Computed values

[HSE06] Zn8Pt2Mn in Immm, #71, (010) surface, 10.5 Å thick layer (remark: not the ground state): calculated band gap = 0.00 eV
[PBEsol+D3] InSb3STe5 in Cm, sheet, 3 layers (remark: doubtful: the gap is so narrow that the bands may be crossed or inverted): calculated band gap = 0.13 eV